1. amorphous InGaZnO4 of low density (4.75 g/cm³), In atom (neighbours O at 2.03, 2.07, 2.12, 2.19 and 2.27 Å; nearest metal Zn at 2.98 Å; 4.43 Å from the defect) at interstitial H (charge 0; as H on metal; nearest metals Zn at 1.6 Å, Ga at 3.5 Å, Ga at 4.1 Å, Ga at 4.2 Å and In at 4.4 Å): r²SCAN (remark: a learned potential made the glass; this method's Ga and In couplings were 30 to 70% too small in two measured radicals; the isotropic part lacks core polarization; this form is never the stable one in HSE06) ¹¹⁵In hyperfine tensor average (Axx + Ayy + Azz)/3 -76.0 MHz, smallest-magnitude eigenvalue of the In-115 hyperfine matrix -72.0 MHz, middle eigenvalue of the In-115 hyperfine matrix (ordered by magnitude) -77.6 MHz, largest-magnitude eigenvalue of the In-115 hyperfine matrix -78.3 MHz